Task: estimate the r2SCAN+rVV10 result for magnesium substituted on the hafnium site at the 180° domain wall on (100) in ferroelectric Pca2_1 HfO$_{2}$ (tetragonal sense reversed at the wall, polar layers in step, q = -2, defect at (0, 0, 0) of the non-polar parent cell, 51 Å²/defect of wall, moving wall with O passing the cation plane) (remark: not checked against measurements).
Answer: energy barrier for moving the defect-free domain wall over the same wall area 0.097 eV

Task: estimate the HSE06 on r2SCAN+rVV10 geometries result for La_Al at the 180° domain wall parallel to (10$\bar{1}$0) in hexagonal wurtzite AlN (zigzag inversion domain boundary (IDB*), charge state q = 0, one defect per 185 Å² of wall, planar wall motion) (remark: not checked against measurements).
Answer: energy barrier for moving the defect-free domain wall over the same wall area 5.947 eV

Task: estimate the LDA on r2SCAN+rVV10 geometries result for aluminum substituted on the hafnium site at the 180° domain wall on (010) in ferroelectric Pca2_1 HfO$_{2}$ (tetragonal pattern not reversed, polar layers in register, biaxially strained -2% across the polar axis, charge -1, defect at (0, 0, 0) of the non-polar parent's unit cell, 52 Å² of wall per defect, wall moves with O kept in its cation tetrahedron) (remark: not checked against measurements; may be far too low, as this method favours a form midway through the step).
Answer: energy barrier for moving the defect-free domain wall over the same wall area 0.064 eV